formula & symmetry & experiment & functional & net magnetic moment [μB per atom] \\
\hline
Mg3NiO4 & Pm-3m & - & PBE & 0.00 \\
full-Heusler Ni$_{2}$MnSn & - & saturation moment per atom 1.05 μB (L2_1 Heusler) & r2SCAN & 1.11 \\
AgBC$_{4}$N$_{4}$ (silver tetracyanoborate) & P-43m & - & r2SCAN & 0.00 \\
HfH3 & Fm-3m & - & r2SCAN & 0.00 \\
CsAg$_{2}$Sb$_{2}$ & I4/mmm & - & r2SCAN+rVV10 & 0.00 \\
NaMn$_{2}$InS$_{4}$ & P-3m1 & - & r2SCAN & 0.00 \\
KZnSb & P213 & - & r2SCAN & 0.00 \\
PtUN$_{2}$Br$_{2}$ & Pmma & - & r2SCAN+rVV10 & 0.00 \\
RbCaCl3 & R-3 & - & r2SCAN+rVV10 & 0.00 \\
RbOCN (rubidium cyanate) & R3m & - & r2SCAN & 0.00 \\
U$_{3}$Pt$_{3}$Sb$_{4}$ & I-43d & - & PBE & 0.60 \\
Sr$_{3}$Os$_{2}$Tc$_{2}$O$_{12}$ & P-4m2 & - & r2SCAN+rVV10 & 0.00 \\